First-principles data

With LAK with a full core hole on r2SCAN geometries, we obtain for a random O atom in amorphous In-Zn-O with In:Zn = 1:5 (free of defects) (remark: such values missed their lab check; a learned potential made the glass) a centre of gravity of the oxygen K-edge absorption spectrum in the range 528–548 eV (broadened by 1 eV, calibrated to the experimental ZnO peak), mean for the 6 sites with 2 In and 2 Zn nearest neighbours of 538.54 eV, a centre of gravity of the oxygen K-edge absorption spectrum in the range 528–548 eV (broadened by 1 eV, calibrated to the experimental ZnO peak), mean for the 4 sites with 1 In and 2 Zn nearest neighbours of 538.33 eV, a centre of gravity of the oxygen K-edge absorption spectrum in the range 528–548 eV (broadened by 1 eV, calibrated to the experimental ZnO peak), mean for the 20 sites with 1 In and 3 Zn nearest neighbours of 538.59 eV and an O K-edge XAS centroid (528–548 eV, 1 eV broadening, calibrated to the measured ZnO peak, averaged over the 16 O sites bonded to 4 Zn) of 538.50 eV.